{"formula": "CaSnSr", "sg": "Pnma, #62", "case": "strontium interstitial, under the most favorable growth conditions for the defect", "xc": "r2SCAN with HSE06 band edges", "remark": "further charges may be stable", "defect formation energy at mid-gap [eV]": 2.01}
{"formula": "Co₂GeSc₂", "sg": "C2/c, #15", "xc": "r2SCAN meta-GGA", "average cobalt spin moment with its induced spin polarisation included [Bohr magnetons]": 0.50}
{"formula": "CrMgO₈P₂Sr", "sg": "P1̄, #2", "case": "calculated at 300 K", "xc": "r2SCAN+U", "median lifetime of heat-carrying phonons [ps]": 4.4}
{"formula": "Cs2AgPtO4", "sg": "Amm2", "xc": "r2SCAN shifted to the HSE06 gap", "optical absorption coefficient for vertical transitions at a wavelength of 589 nm [per μm]": 14}
{"formula": "FS₂SbSr", "sg": "P4/nmm, #129", "xc": "r2SCAN+rVV10 shifted to the HSE06 gap", "real part of the complex refractive index at 589 nm": 2.25}
{"formula": "BaIrInSn", "sg": "R3m", "case": "193Ir Mössbauer spectrum", "xc": "r2SCAN meta-GGA", "Ir quadrupole splitting [mm/s]": 3.03, "electric field gradient Vzz at Ir [×10²¹ V/m²]": 19.6, "η of the EFG at Ir": 0.00}
{"formula": "Ge₈SeTe₇", "sg": "R3m, #160", "case": "substitutional gallium on the germanium site, Wyckoff site 9b, x = 0.16, y = 0.84, z = 0.83, growth conditions minimizing the defect formation energy", "xc": "r2SCAN+rVV10 with HSE06 band edges", "charge-state 0 formation energy (EF at the VB maximum) [eV]": 0.88, "charge-state -1 formation energy (EF at the VB maximum) [eV]": 0.88}
{"formula": "CrAu6Zn", "sg": "P4/mmm", "xc": "r2SCAN with spin–orbit coupling", "magnetic anisotropy energy density [MJ/m³]": 0.51, "magnetic anisotropy ΔE [meV per magnetic atom]": 0.43}
{"formula": "Na2LaCeSn2", "sg": "P-6m2", "xc": "r2SCAN meta-GGA", "ρλ along the worst axis [×10⁻¹⁶ Ω m²]": 186}
{"formula": "Ir₂Mg₂PtY₃Zn", "sg": "Amm2, #38", "xc": "r2SCAN meta-GGA", "electric field gradient Vzz at Ir [×10²¹ V/m²]": 17.9, "η of the EFG at Ir": 0.50}
{"formula": "BiCo₂O₆", "sg": "P3̄1m, #162", "xc": "HSE06 hybrid DFT", "computed E_gap [eV]": 0.72}
{"formula": "BaCu₂F₂S₂Sr", "sg": "P4mm, #99", "xc": "r2SCAN with spin–orbit coupling", "a-axis electrical conductivity per relaxation time σ/τ of the undoped material at 900 K [×10¹⁸ per Ω m s]": 6.4e-05, "c-axis electrical conductivity per relaxation time σ/τ of the undoped material at 900 K [×10¹⁸ per Ω m s]": 5.4e-06}